Calculated properties

- Te3SeO8 [C2], external pressure of 2 GPa: HSE theoretical E_g (direct) 4.270 eV
- HfZrAsP [P-6m2]: MACE-MPA-0 (machine-learned potential) heat of formation -1.3 eV atom⁻¹
- CsKH2S2 [Pm], (100) plane strained biaxially by -2%: GGA-PBEsol strain energy per atom 1.521 meV per atom, average in-plane normal stress (+ tensile, − compressive) -0.446 GPa
- Li4CaN2 [R-3m]: PET-OMat-S (machine-learned potential) (remark: without LO-TO splitting) highest Γ-point phonon frequency 526 cm⁻¹
- Hf2ZrAu3Ag3Zn3 [Imm2]: optPBE-vdW heat of formation -0.3 eV atom⁻¹
- Pb3Sn2SeTe4 [I4mm], [100] axis strained uniaxially by +2.4%: r²SCAN theoretical energy gap 0.2 eV
- Ag3Ga2 [P-3m1]: WC theoretical energy gap 0.0 eV
- Cd2Hg5Te7 [R3m], in the unit cell of Mg2Hg5Te7: HISS theoretical E_g (direct) 0.510 eV